Computed values

monoclinic TaPtS4 in P2/m, No. 10, at 1.5 GPa by LDA (VWN) -> density of states within about 0.2 eV of the Fermi level 0.538 states/eV per atom
orthorhombic ordered Mg0.4Zn0.6O in Imm2, No. 44, -1% uniaxial strain along [100] by PBE+D3(BJ) -> mean electron effective mass 0.25 electron masses